At the DFT (r2SCAN) level, a thin (010)-oriented layer of intermetallic Ca₂Ga₃Al (about 9 Å thick (on the ordered crystal's own axes), with Zn for the outermost Al) shows a calculated band gap of 0.00 eV.
At the hybrid DFT (HSE06) level, a silver dopant on an indium site (AgIn) in intermetallic Pd₄In₃ in R3̄ (1 in 12) shows a substitution energy of 1.04 eV.
According to HSE03, neutral iridium on the niobium site (IrNb) (site 1 of 2) in intermetallic Nb₂Mo₄IrAl in Pm (32-atom cell) has a density of states within about 0.4 eV of the Fermi level of 0.764 states/eV per atom.
At the hybrid DFT (HSE06) level, a (100)-oriented surface of Cu₂In₂Sb (copper indium antimonide) in C2/m (12.8 Å film) shows a work function of 4.07 eV.